r2SCAN meta-GGA gives SrPdAg$_4$ (F$\bar{4}$3m) an a-axis length of 7.844 angstrom. r2SCAN+rVV10 predicts that a neutral O monovacancy (3-fold site) in MgCoCuO$_4$ (Imma) (28-atom cell, from the pure elements) (remark: doubtful: it includes the strain energy of another functional's geometry) has a ΔE$_f$ of 3.80 eV.